At the SCAN level, trigonal NbWAl10 in P312, #149 shows a density of states N(E) averaged over approximately E_F ± 0.4 eV of 0.383 states/eV per atom. At the WC level, iridium at the platinum position (IrPt) in A15 Mo3Pt (25% Ir) (remark: doubtful) shows a density of states N(E) averaged over approximately E_F ± 0.4 eV of 1.040 states/eV per atom. At the DFT-HSE06 level, a neutral O interstitial in Sr2Pd4SnSb3 in P-4m2 (30-atom cell) shows a density of states N(E) averaged over approximately E_F ± 0.4 eV of 0.375 states/eV per atom. At the r²SCAN+rVV10 level, W substituting for Ta in Ta2CrMn3 in R-3m (1 in 8) (remark: doubtful) shows a density of states N(E) averaged over approximately E_F ± 0.4 eV of 0.741 states/eV per atom, a spin polarization P close to the Fermi level of 20.44 %, a cell spin magnetic moment of 18.77 Bohr magnetons and a maximum spin magnetic moment on a single atom of 2.296 Bohr magnetons. At the BLYP level, tungsten at the molybdenum position (WMo) in tetragonal MoRu2Ni2 in I4mm, #107 (1 in 5) shows a density of states N(E) averaged over approximately E_F ± 0.4 eV of 1.246 states/eV per atom. At the r²SCAN+rVV10 level, Co substituting for Al (site 2 of 2) in D022 NbAl3 in I4/mmm (1 in 27) shows a density of states N(E) averaged over approximately E_F ± 0.4 eV of 0.260 states/eV per atom, a spin polarization P close to the Fermi level of -8.23 % and a maximum spin magnetic moment on a single atom of 1.762 Bohr magnetons. At the r²SCAN+rVV10 level, Bi substituting for Sb (9-fold site) in BaPd6Sb4 in P-6m2 (1 in 12) shows a density of states N(E) averaged over approximately E_F ± 0.4 eV of 0.457 states/eV per atom. According to DFT-r2SCAN, a neutral boron interstitial (B_i) in cubic AuNiSb in F-43m, #216 (24-atom cell) has a density of states N(E) averaged over approximately E_F ± 0.4 eV of 0.456 states/eV per atom. According to DFT-HSE06, Zr4NbC5 in R-3m has a density of states N(E) averaged over approximately E_F ± 0.4 eV of 0.177 states/eV per atom. At the r²SCAN+rVV10 level, neutral antisite zinc on the scandium sublattice (ZnSc) in cubic ScRhNiZn in F-43m, #216 (32-atom cell) shows a density of states N(E) averaged over approximately E_F ± 0.4 eV of 0.370 states/eV per atom. According to optB86b-vdW, tetragonal Cr2Rh3 in I4/mmm, #139 has a density of states N(E) averaged over approximately E_F ± 0.4 eV of 1.088 states/eV per atom. At the DFT-HSE06 level, O substituting for N (site 3 of 4) in Ta3W3C2N4 in P3m1 (1 in 16) (remark: doubtful: the cell isn't fully relaxed) shows a density of states N(E) averaged over approximately E_F ± 0.4 eV of 0.183 states/eV per atom.